Calculated properties

ωB97X-D3(BJ) predicts that gaseous FeCp(SiH3)(CO)2 (name: dicarbonyl(cyclopentadienyl)(silyl)iron) has a zero-point energy EZP of 3.549 eV. TASK on r2SCAN geometries gives germanium-doped R3m InGaZnO4 with a dopant concentration of 3.1×10²¹ cm⁻³ (25% of the indium sites) (crystal with Ga and Zn in separate layers, periodic array of neutral dopants, at the undoped r2SCAN lattice, no spin-orbit coupling) (remark: not checked against measurements) an EF − E_CBM of 1.920 eV. r2SCAN+rVV10 gives an S atom (bonded to H and C, and to 2 Rh of the surface) of intact adsorbed BuSH on adsorbate-free Rh(111) (coverage 1.01 per nm²) (remark: at best metastable, as a reacted form is lower) a r(S-H) of 1.36 Å, a r(S-C) of 1.86 Å, a shortest adsorbate–surface S–Rh distance of 2.24 Å, a length of the longest bond from sulfur to surface rhodium of 2.25 Å and a z coordinate relative to the highest non-hydrogen atom of the slab without adsorbate of 1.9 Å. RPBE//rev-vdW-DF2 gives Co(cyclo[CCHCHCHCH])(CO)2 adsorbed on Co/Si-terminated CoSi2(110) (remark: the same calculation in rev-vdW-DF2 missed its lab check) a formation energy (reference phases: Co(s), CH4(g), H2O(g), H2(g)) of 9.97 eV. r2SCAN+rVV10 gives an inhibitor layer of trimethoxy(propyl)silane (bound by Si(nPr)(OMe)3 + H* → SiC5H13O2* + CH4O) on amorphous TiO2 with 4.1×10¹⁴ OH/cm² (1.46 nm² cell, 0.7 molecules per nm²) (remark: one patch of a glass that a learned potential made; sensitive to the site) a highest occupied level of the slab relative to vacuum of -7.19 eV and a lowest unoccupied state of the slab, referenced to vacuum of -4.13 eV. r2SCAN on r2SCAN+rVV10 geometries gives one Ar atom in glassy Si3N4 (at one cell's bottleneck, in a ring of 5 Si and 5 N atoms, centred 2.03 Å from the nearest atom of the undisturbed glass, closest contact Ar to Si 2.40 Å) (remark: not checked against measurements; a learned potential made the glass; bonds of the glass change) a permeation activation energy EP (maximum along the most favorable pathway through the glass, measured from the free gas) of 7.07 eV and an energy barrier for diffusion along the easiest path through the glass (highest point minus lowest-energy site) of 5.82 eV. r2SCAN meta-GGA gives a Mg(Si) center in low quartz (SiO2) (net spin 1 μB at charge +1 and 0 μB at charge 0) (remark: it has rearranged away from the named sites; the same atoms are lower as another defect; the spin is unsure; such values missed their lab check) a ħΩ (charge +1, +1/0 configuration coordinate) of 27 meV, an E(q = 0, Req of q = +1) − E(q = 0, Req of q = 0) of 0.91 eV, a Huang–Rhys factor on the q = 0 potential energy surface, starting from the q = +1 structure of 23, a ħΩ (charge 0, +1/0 configuration coordinate) of 28 meV and an emission FWHM at 0 K for electron capture in charge state +1 of 0.57 eV. r2SCAN meta-GGA predicts that Hg on C's site in C [Fd-3m] (net spin 3 μB at charge +1 and 2 μB at charge 0) (remark: the spin is unsure; this method missed its lab check) has a (1+/0) defect level above the top of the valence band of 1.32 eV and a (1+/0) defect level below the bottom of the conduction band of 3.04 eV.